| crystal | space group | theory | result |
|---|---|---|---|
| Li2Ta4O11 | R-3c | r2SCAN meta-GGA | harmonic average of the effective mass of holes over crystal directions 1.375 m₀ |
| Ca2Mg4AsBi3 | P3m1 | HSE06 hybrid DFT | computed E<sub>g</sub> 1.04 eV |